With LAK on r²SCAN geometries, we obtain for an O atom (bonded to 2 In and 1 Ga at 1.84 to 2.06 Å) in amorphous indium-gallium oxide (2:1 In:Ga) (defect-free, melt-quenched sample 6) (remark: such values missed their lab check; a learned potential made the glass) a ¹⁷O C_Q of 4.55 MHz. With LAK on r²SCAN geometries, we obtain for a Ga atom (with a share of the trapped electrons; neighbours O at 1.86, 1.88 and 2.03 Å; nearest metal Ga at 2.39 Å; 1.89 Å from the defect) at an O vacancy (charge 0; the missing O was bonded to 3 Ga; nearest metals Ga at 1.4 Å, Ga at 1.9 Å, Ga at 2.7 Å, Zn at 3.2 Å and Ga at 3.5 Å) in amorphous Ga-Zn oxide (Ga:Zn = 2:1) (remark: such values missed their lab check; a learned potential made the glass; the sign means little, as η is near 1) a nuclear quadrupole coupling constant C_Q of ⁷¹Ga of -32.2 MHz and an asymmetry parameter η of the electric field gradient tensor of 0.95.